DFT results

Na2Ti3O7 (space group P21/m) by BEEF-vdW (remark: without LO-TO splitting) → top zone-centre optical mode 867 1/cm